| Crystal | Symmetry | System | Functional | Result |
|---|---|---|---|---|
| Y2Mn3NiSi4 | P-4m2, No. 115 | - | HSE06 | density of states within about 0.2 eV of the Fermi level 0.277 states/eV per atom; largest spin moment on one atom 4.054 μB |
| RuAg2Cu3 | P3m1, No. 156 | - | TPSS | density of states within about 0.2 eV of the Fermi level 0.576 states/eV per atom; largest spin moment on one atom 0.743 μB |
| La2Rh4IrAs3 | P-4m2, No. 115 | - | PBEsol | density of states within about 0.2 eV of the Fermi level 0.888 states/eV per atom |
| Sc4Co | I4/m, No. 87 | - | r2SCAN-L | density of states within about 0.2 eV of the Fermi level 1.185 states/eV per atom |
| NaInAs | C2/m, No. 12 | (001) in-plane biaxial strain of +0.5% | BLYP | density of states within about 0.2 eV of the Fermi level 0.084 states/eV per atom |
| 1T-niobium disulfide | - | at a pressure of 2 GPa | rev-vdW-DF2 | density of states within about 0.2 eV of the Fermi level 0.565 states/eV per atom; mean Fermi velocity 4.685 10⁵ m/s |
| Cr4Mg2CAs | P-3m1 | - | AM05 | density of states within about 0.2 eV of the Fermi level 1.010 states/eV per atom; largest spin moment on one atom 0.000 μB |
| Ru3CuCo3 | R3m, No. 160 | - | r2SCAN | density of states within about 0.2 eV of the Fermi level 0.961 states/eV per atom; spin polarisation near the Fermi level 1.78 %; largest spin moment on one atom 2.040 μB |
| PbGe4 | R-3m, No. 166 | constrained to the SnGe4 lattice | r2SCAN+rVV10 | density of states within about 0.2 eV of the Fermi level 0.217 states/eV per atom |
| Pb2HgTe3 | Immm, No. 71 | - | vdW-DF-C09 | density of states within about 0.2 eV of the Fermi level 0.277 states/eV per atom |
| ordered Zn0.2Hg0.8Se0.4Te0.6 | C2/m, No. 12 | - | OFR2 | density of states within about 0.2 eV of the Fermi level 0.483 states/eV per atom |
| CoPt2Cu | P4/mmm | - | BEEF-vdW | density of states within about 0.2 eV of the Fermi level 0.787 states/eV per atom; mean Fermi velocity 4.042 10⁵ m/s; spin polarisation near the Fermi level -49.98 %; shear modulus (Hill average) 81.87 GPa; Young's modulus (Hill average) 214.0 GPa; elastic constant C11 331.7 GPa |